Computed values

At the PBEsol ΔSCF on r²SCAN+rVV10 geometries level, a Cl atom (bonded to Hf, and to Ta of the surface; one of 2 alike) of intact adsorbed HfCl4 on pristine Ta(110) (0.81 nm⁻² coverage) (remark: not checked against measurements; partly dissociated, with a bond stretched by over 18%) shows a core-level Cl 2p3/2 binding-energy shift (relative to Cl bonded to Hf in gaseous HfCl4, after adding the adsorbate-free surface's work function) of -1.90 eV. At the r²SCAN ΔSCF on r²SCAN+rVV10 geometries level, a Cl atom (bonded to Si of the surface) of reacted ClF3 (split into Cl (on Si) and 3 × F (on Si)) on F-terminated Si(100)-(2×1) (one F per dimer atom) (0.85 nm⁻² coverage) (remark: not checked against measurements; other products may be lower) shows a core-level Cl 2p3/2 binding-energy shift (relative to Cl bonded to 3 F in gaseous ClF3) of -7.05 eV, an initial-state part of the Cl 2p3/2 shift (relative to Cl bonded to 3 F in gaseous ClF3) of -4.91 eV and a final-state (screening) part of the Cl 2p3/2 shift (relative to Cl bonded to 3 F in gaseous ClF3) of -2.14 eV. At the r²SCAN ΔSCF on r²SCAN+rVV10 geometries level, a Cl atom (no bond to the surface; accepting 3 H bonds from O) of reacted SiCl4 (split into Cl3Si (on O) and Cl (with no bond to the surface)) on amorphous Ta2O5 surface at a coverage of 4.7 OH per nm² (0.79 nm⁻² coverage) (remark: not checked against measurements; one small patch, and a learned potential made the glass; the surface is metastable, as it has a lower form; other products may be lower) shows a core-level Cl 2p3/2 binding-energy shift (relative to Cl bonded to Si in gaseous SiCl4) of -5.16 eV, an initial-state part of the Cl 2p3/2 shift (relative to Cl bonded to Si in gaseous SiCl4) of -3.69 eV and a final-state (screening) part of the Cl 2p3/2 shift (relative to Cl bonded to Si in gaseous SiCl4) of -1.47 eV. According to HSE06 ΔSCF on r²SCAN+rVV10 geometries, a Cl atom (in Cl3Si; bonded to Si, and to Hf of the surface; one of 2 alike) of reacted SiCl4 (split into Cl3Si (on Hf and O) and Cl (with no bond to the surface)) on hydroxylated (-111) facet of m-HfO2 bearing 2.3 terminal and 2.3 bridging OH groups plus 2.3 adsorbed H2O per nm² (0.76 nm⁻² coverage) (remark: not checked against measurements; other products may be lower) has a core-level Cl 2p3/2 binding-energy shift (relative to Cl bonded to Si in gaseous SiCl4) of -2.60 eV. According to HSE06 ΔSCF on r²SCAN+rVV10 geometries, a Cl atom (in Cl4Si2; bonded to Si; one of 4 alike) of the adsorbed product of the step N-Si(SiCl3)Cl2* + H → N-Si(SiCl3)Cl* + HCl (earlier: Si2Cl6 binds at N-H and loses Cl as HCl; SiCl3 = trichlorosilyl) on β-Si3N4 (0001) facet functionalized with NH2 at 6.0/nm² and NH at 6.0/nm² (0.67 nm⁻² coverage) (remark: not checked against measurements; the product may have lower forms) has a core-level Cl 2p3/2 binding-energy shift (relative to Cl bonded to Si in gaseous Si2Cl6) of -1.91 eV. According to PBEsol ΔSCF on r²SCAN+rVV10 geometries, a Cl atom (in Cl4Si2; bonded to Si; one of 2 alike) of reacted Si2Cl6 (split into Cl4Si2 (on Al and N) and 2 × Cl (on Al)) on pristine AlN (10-10) facet (1.08 nm⁻² coverage) (remark: not checked against measurements; other products may be lower) has a core-level Cl 2p3/2 binding-energy shift (relative to Cl bonded to Si in gaseous Si2Cl6) of -1.41 eV. At the HSE06 ΔSCF on r²SCAN+rVV10 geometries level, a Cl atom (bonded to Al of the surface) of reacted SiMe3Cl (split into C3H9Si (on O) and Cl (on Al)) on bare a-Al2O3 (0.90 nm⁻² coverage) (remark: not checked against measurements; one small patch, and a learned potential made the glass; other products may be lower) shows a core-level Cl 2p3/2 binding-energy shift (relative to Cl bonded to Si in gaseous SiMe3Cl) of -0.90 eV. At the HSE06 ΔSCF on r²SCAN+rVV10 geometries level, a Cl atom (bonded to Si) of intact adsorbed SiH2Cl2 on hydroxylated (-111) surface of monoclinic ZrO2 with 4.5 bridging OH groups per nm² (0.75 nm⁻² coverage) (remark: not checked against measurements; at best metastable, as a reacted form is lower; a bond of the surface opens) shows a core-level Cl 2p3/2 binding-energy shift (relative to Cl bonded to Si in gaseous SiH2Cl2) of -3.53 eV. According to r²SCAN ΔSCF on r²SCAN+rVV10 geometries, a Cl atom (in Cl3Si; bonded to Si, and to Ti of the surface; Cl-Si 2.18 Å, Cl-surface Ti 2.66 Å) of the adsorbed product of the step Si2Cl6 → SiCl3* + SiCl3* (SiCl3 = trichlorosilyl) on bare TiO2 rutile (110) surface (0.87 nm⁻² coverage) (remark: not checked against measurements; the product may have lower forms) has a core-level Cl 2p3/2 binding-energy shift (relative to Cl bonded to Si in gaseous Si2Cl6) of -1.74 eV, an initial-state part of the Cl 2p3/2 shift (relative to Cl bonded to Si in gaseous Si2Cl6) of -0.07 eV and a final-state (screening) part of the Cl 2p3/2 shift (relative to Cl bonded to Si in gaseous Si2Cl6) of -1.67 eV. At the r²SCAN ΔSCF on r²SCAN+rVV10 geometries level, a Cl atom (in Cl3Mo; bonded to Mo, and to 2 Cu of the surface) of the adsorbed product of the step MoCl4* → MoCl3* + Cl* (earlier: MoCl5 dissociates at its bond to Cl) on bare Cu(111) (coverage 1.14 per nm²) (remark: not checked against measurements; the product may have lower forms) shows a core-level Cl 2p3/2 binding-energy shift (relative to Cl bonded to H in gaseous HCl, after adding the adsorbate-free surface's work function) of -4.04 eV, an initial-state part of the Cl 2p3/2 shift (relative to Cl bonded to H in gaseous HCl, after adding the adsorbate-free surface's work function) of 0.30 eV and a final-state (screening) part of the Cl 2p3/2 shift (relative to Cl bonded to H in gaseous HCl, after adding the adsorbate-free surface's work function) of -4.34 eV. According to all-electron r²SCAN ΔSCF on r²SCAN+rVV10 geometries, a Cl atom (bonded to Ga) of gaseous chlorodimethylgallium (GaMe2Cl) (isolated-molecule calculation) (remark: its lab check passed, but lacked some of these elements) has a core-level Cl 2p3/2 binding-energy shift (relative to Cl bonded to H in gaseous HCl) of -2.53 eV. According to PBEsol ΔSCF on r²SCAN+rVV10 geometries, a Cl atom (in Cl5Si2; bonded to Si; one of 5 alike) of the adsorbed product of the step O-H* + Si2Cl6 → O-Si(SiCl3)Cl2* + HCl (SiCl3 = trichlorosilyl) on hydroxylated wurtzite ZnO(10-10) with 3.0 terminal OH, 3.0 bridging OH and 3.0 H2O per nm² (0.75 nm⁻² coverage) (remark: not checked against measurements; the product may have lower forms) has a core-level Cl 2p3/2 binding-energy shift (relative to Cl bonded to Si in gaseous Si2Cl6) of -1.57 eV.